Computed values

1. PtFeO₃ [Cmmm, #65]: SevenNet-l3i5 (machine-learned potential) cell volume per atom 11 Å³ per atom
2. Al₃Np [Pm3̄m, #221], neutral neptunium-on-aluminum antisite defect, 32-site supercell: DFT-r2SCAN (remark: doubtful: the moment doesn't fit the electron count, so bands are partly filled on this k-mesh) net spin magnetic moment per cell 2.59 Bohr magnetons, highest spin moment of any atom 3.753 Bohr magnetons
3. CdLiI₃ [C2/m, #12], ultrathin sheet, 2 monolayers: HSE06+D3 CBM depth below vacuum 3.3 eV
4. Al₂GaAsSb₂ [I4̄m2, #119]: DFT-PBEsol (remark: without LO-TO splitting) highest Γ-point phonon frequency 344 1/cm
5. ordered La₃AsSb₀.₅P₀.₅Bi [C2/m, #12]: BEEF-vdW calculated VBM–CBM gap 0.0 eV
6. Al₃Ni₂PtCo₆ [P1̄, #2], nickel-site iron, site fraction 1/4: DFT-r2SCAN (remark: doubtful) substitution energy E_sub 0.2 eV
7. MgSc3S [Pm-3m], Fe substituting for Mg, 1 in 8: DFT-r2SCAN (remark: doubtful: it includes the strain energy of another functional's geometry) substitution energy E_sub 1.6 eV
8. FeMoV₂ [Fm3̄m, #225]: mTASK (remark: doubtful) mean Fermi velocity ⟨vF⟩ 2.613 10⁵ m/s
9. CoCsCl₃ [P6₃/mmc, #194], cobalt-site iron, site fraction 1/6: WC average DOS within approximately ±0.4 eV of the Fermi level 0.639 states/eV per atom, spin polarization P close to the Fermi level -93.21 %, net spin magnetic moment per cell 19 Bohr magnetons, highest spin moment of any atom 3.612 Bohr magnetons
10. Sn₃CuAu [P1̄, #2]: DFT-HSE06 average DOS within approximately ±0.4 eV of the Fermi level 0.370 states/eV per atom
11. Sn₂AlMgSr [I4̄m2, #119], tin-site antimony, site fraction 1/10: DFT-HSE06 average DOS within approximately ±0.4 eV of the Fermi level 0.287 states/eV per atom
12. Ir₂Nb₂Ca [I4/mmm, #139], neutral niobium vacancy, 25-site supercell: DFT-r2SCAN average outward relaxation of the first-neighbor shell around the defect 0.200 Å, largest displacement of a host atom 0.203 Å